Calculated properties

- (110)-oriented aluminum with 26.7 × 10¹⁴ oxygen atoms/cm² added to its bare surface, recoil ejection of O from the surface, PKA: outermost O with 2 O–Al bonds to the surface, direction: outward normal, cell: 0.90 nm², temperature: 0 K: r2SCAN meta-GGA average O-Al bond length to the surface before the kick 1.69 Å, initial Bader charge of the O recoil atom -1.61 e, mean Bader charge on the bonded Al neighbors before the kick 2.46 e